DFT results

* Pd1 Pt1 Sc2 (110) (Fm-3m), 13.8 Å slab: LDA (remark: doubtful: it includes the strain energy of another functional's geometry) surface energy 1.44 J/m2